pyrite-type CdSe2 (Pa-3), neutral O interstitial, 24-atom cell, Se-rich
functional: PBE+D3(BJ)
remark: doubtful: it includes the strain energy of another functional's geometry
formation energy: 0.07 eV

A15 Nb<sub>3</sub>Rh, neutral Rh vacancy, 32-site supercell, μ_Rh at the Rh-rich limit
functional: DFT-PBE
remark: doubtful: it includes the strain energy of another functional's geometry
formation energy: 4.24 eV

WMo3Se8 (P-6m2), neutral Se-on-Mo antisite (site 2 of 2), 36-atom cell, from the pure elements
functional: DFT-PBE
remark: doubtful: it includes the strain energy of another functional's geometry
formation energy: 5.20 eV

palladium bismuth antimonide Pd<sub>2</sub>BiSb (#187), neutral Sb-on-Pd antisite defect, 32-atom cell, chemical potentials of the pure elements
functional: PET-OMat-S (machine-learned potential)
formation energy: 1.48 eV

Zr<sub>2</sub>CN (#166), neutral C vacancy, 28-atom cell, chemical potentials of the pure elements
functional: MACE-MPA-0 (machine-learned potential)
formation energy: 1.77 eV

WVS2Se2 (P3m1), neutral Vac_{W} defect, 24-atom cell, from the pure elements
functional: vdW-DF-cx
remark: doubtful: it includes the strain energy of another functional's geometry
formation energy: 5.25 eV

NaLuS2 (R-3m), neutral S vacancy, 28-atom cell, from the pure elements
functional: DFT-PBEsol
remark: doubtful: it includes the strain energy of another functional's geometry
formation energy: 4.76 eV

cadmium zinc indium oxide CdZnIn<sub>4</sub>O<sub>8</sub> (#216), neutral O self-interstitial, 28-atom cell, chemical potentials of the pure elements
functional: MACE-MPA-0+D3(BJ) (machine-learned potential)
formation energy: 1.25 eV

ordered Mg<sub>0.5</sub>Zn<sub>0.5</sub>Ag<sub>3</sub> (#123), neutral Zn-on-Mg antisite defect, 32-atom cell, chemical potentials of the pure elements
functional: MACE-MPA-0 (machine-learned potential)
formation energy: 0.54 eV

Hf2GeSiO8 (I-4), neutral Si-on-Hf antisite (site 2 of 2), 24-atom cell, from the pure elements
functional: DFT-PBE
formation energy: 6.80 eV

potassium lanthanum chloride KLaCl<sub>4</sub> (#166), neutral Cl vacancy (10-fold site), 24-atom cell, chemical potentials of the pure elements
functional: MACE-MPA-0+D3(BJ) (machine-learned potential)
formation energy: 3.60 eV

ordered Mg<sub>0.4</sub>Zn<sub>0.6</sub>O (#44), neutral O vacancy (site 1 of 3), 30-atom cell, chemical potentials of the pure elements
functional: PBEsol+D3(BJ)
remark: doubtful: it includes the strain energy of another functional's geometry
formation energy: 5.07 eV